Simulation summary

Calculations on the (11-20) surface of B4P2AsSb (space group R3m) (6.7 Å film) with r²SCAN yield a surface energy of 1.36 J/m2.
With WC, we obtain for tetragonal Zn2SeTe (110) (space group I-42d) (6.2 Å thick film) (remark: doubtful: it includes the strain energy of another functional's geometry) a surface energy of 0.45 J/m2.
Calculations on monoclinic CuCd2GaS4 (010) (space group Cm) (7.8 Å thick film) with HSE yield a surface energy of 0.28 J/m2.
With vdW-DF-C09, we obtain for trigonal NiAgCu4 (10-10) (space group P-3m1) (9.0 Å thick film) (remark: doubtful: it includes the strain energy of another functional's geometry) a surface energy of 1.97 J/m2.
With HISS, we obtain for tetragonal ZrAg5 (110) (space group P4/mmm) (8.3 Å thick film) (remark: doubtful: it includes the strain energy of another functional's geometry) a surface energy of 1.09 J/m2.
With EAM (force field), we obtain for tetragonal aluminium (110) (space group I4/mmm) (4.0 Å thick film) (remark: doubtful) a surface energy of 1.01 J/m2. In experiments on Al (Fm-3m), the mean surface energy is 0.98 J/m² (solid-vapor surface).
Calculations on hexagonal RuRh3 (0001) (space group P6_3/mmc) (8.6 Å thick film) with r²SCAN yield a surface energy of 2.33 J/m2.
Calculations on orthorhombic SrZn (001) (space group Pnma) (15.5 Å thick film) with r2SCAN-L (remark: doubtful: it includes the strain energy of another functional's geometry) yield a surface energy of 0.52 J/m2.